DFT results

We ran optB88-vdW//r2SCAN+rVV10 on the reaction Si(OH)(OtBu)3 → C12H27O4Si* + H* (by O-H scission; Si(OH)(OtBu)3 = tris(tert-butoxy)(hydroxy)silane) at a full inhibitor layer of (dimethylamino)trimethylsilane (bound by SiMe3(NMe2) + H* → SiC3H9* + C2H7N; 2.8 per nm²), less one molecule per cell, on amorphous SiO2 with 4.1 OH per nm² (1.45 nm² cell) (remark: not checked against measurements; one patch of a glass that a learned potential made; the slab has a lower form) and found that its TS energy relative to separated reactants is 0.45 eV, its activation energy from the adsorbed state is 1.75 eV, its ΔETS = ETS(with inhibitor) − ETS(without inhibitor), best site on each surface is 0.99 eV and its E(adsorbed products) − E(separated reactants) is -1.26 eV.

We ran r2SCAN+rVV10 on the reaction HfCl4 → HfCl3* + Cl* at a full inhibitor layer of (dimethylamino)trimethylsilane (bound by SiMe3(NMe2) → SiC3H9* + C2H6N*; 1.1 per nm²) on Ru(0001), with a quarter layer of O in hcp hollows (2×2) (1.76 nm² cell) (remark: not checked against measurements) and found that its TS energy relative to separated reactants is -2.01 eV, its activation energy from the adsorbed state is 0.27 eV, its ΔETS = ETS(with inhibitor) − ETS(without inhibitor), best site on each surface is 0.30 eV and its E(adsorbed products) − E(separated reactants) is -2.05 eV.

When the reaction NiCp2 → Ni(C5H5)* + C5H5* (NiCp2 = bis(cyclopentadienyl)nickel) at a full inhibitor layer of aniline (bound by aniline → C6H6N* + ½ H2; 4.5 per nm²) on bare TiN(100) (1.78 nm² cell) is calculated with r2SCAN+rVV10 (remark: not checked against measurements; from a constrained structure, not a true saddle), the TS energy relative to separated reactants is 7.40 eV and the ΔETS = ETS(with inhibitor) − ETS(without inhibitor), best site on each surface is 8.79 eV.

We ran r2SCAN+rVV10 on the reaction O-H* + LaCp3 → O-La(C5H5)2* + CpH (LaCp3 = tris(cyclopentadienyl)lanthanum) at a full inhibitor layer of (dimethylamino)trimethylsilane (bound by SiMe3(NMe2) + H* → SiC3H9* + C2H7N; 2.5 per nm²), less one molecule per cell, on a-HfO2 with an OH site density of 6.7 sites/nm² (1.19 nm² cell) (remark: not checked against measurements; one patch of a glass that a learned potential made) and found that its TS energy relative to separated reactants is -0.19 eV, its activation energy from the adsorbed state is 1.10 eV, its ΔETS = ETS(with inhibitor) − ETS(without inhibitor), best site on each surface is 0.94 eV, its E(adsorbed products) − E(separated reactants) is -0.55 eV and its reaction energy between isolated reactants and isolated products is -1.31 eV.

We ran optB88-vdW//r2SCAN+rVV10 on the reaction C2H2N3* + H2 → triazole + H* at a full inhibitor layer of 1,2,4-triazole (bound by triazole → C2H2N3* + ½ H2; 5.4 per nm²) on clean Cu(111) (1.48 nm² cell) (remark: r2SCAN+rVV10 missed its lab check on layers' densities and losses; a higher saddle may lie on the way; a lower path may exist; an unconfirmed saddle) and found that its TS energy relative to separated reactants is 0.96 eV and its largest barrier from a minimum on the path itself is 0.66 eV.

We ran rev-vdW-DF2//r2SCAN+rVV10 on the reaction HfCp(NMe2)3 → C11H22HfN3* + H* (by C-H scission; HfCp(NMe2)3 = (cyclopentadienyl)tris(dimethylamido)hafnium) at a full inhibitor layer of (dimethylamino)dimethyl(octyl)silane (bound by SiMe2(nOct)(NMe2) → SiC11H26N* + CH3*; 1.3 per nm²), less one molecule per cell, on clean W(110) (1.48 nm² cell) (remark: not checked against measurements; the inhibitors move aside, over an unknown barrier) and found that its TS energy relative to separated reactants is -1.05 eV, its activation energy from the adsorbed state is 0.75 eV, its ΔETS = ETS(with inhibitor) − ETS(without inhibitor), best site on each surface is 1.62 eV and its E(adsorbed products) − E(separated reactants) is -2.17 eV.

When the reaction F* + MoCl5 → Cl* + MoFCl4 at a full inhibitor layer of aniline (bound by aniline → aniline*; 0.9 per nm²) on a-Al2O3 with 7.2 F/nm² (1.11 nm² cell) is calculated with optB88-vdW//r2SCAN+rVV10 (remark: not checked against measurements; from a constrained structure, not a true saddle; one patch of a glass that a learned potential made; the products lie above the transition state; the slab has a lower form), the TS energy relative to separated reactants is -0.48 eV and the ΔETS = ETS(with inhibitor) − ETS(without inhibitor), best site on each surface is 0.08 eV.

When the reaction MoO2Cl2 → MoO2Cl* + Cl* at a full inhibitor layer of (dimethylamino)dimethyl(octyl)silane (bound by SiMe2(nOct)(NMe2) → SiC12H28N* + ½ H2; 2.6 per nm²) on bare Mo(110) (1.54 nm² cell) is calculated with optB88-vdW//r2SCAN+rVV10 (remark: not checked against measurements; the inhibitors move aside, over an unknown barrier; the top may be a constrained point on the way into the layer), the TS energy relative to separated reactants is 0.68 eV.

When the reaction MoO2Br* + H2 → MoHOBr(OH)* on (0001)-oriented AlN (uppermost Al sites ¾ NH2, ¼ NH3) with N-bound MoO2Br left by HBr elimination between MoO2Br2 and a surface N-H group (1.00 nm² cell) is calculated with optB88-vdW//r2SCAN+rVV10 (remark: not checked against measurements; the polar slab has an unscreened field; the precursor's own reaction is doubtful; the reference surface relaxed to a lower form), the TS energy relative to separated reactants is 1.53 eV and the E(adsorbed products) − E(separated reactants) is 0.85 eV.